Calculations on rhombohedral ZnMnBr4 (space group R-3m) with r2SCAN+U+rVV10 (remark: the magnetic order is undecided) yield a magnetization M of 0.83 μB/atom.
With r2SCAN+U, we obtain for tetragonal K2AgMnCl6 (space group I4/m) a magnetization M of 0.40 μB/atom.
With r2SCAN+D3, we obtain for monoclinic MgSiO2(OH)2 (space group Pm) a magnetization M of 0.00 μB/atom.
Calculations on CaCO3 (space group P-1) with r2SCAN+rVV10 yield a magnetization M of 0.00 μB/atom.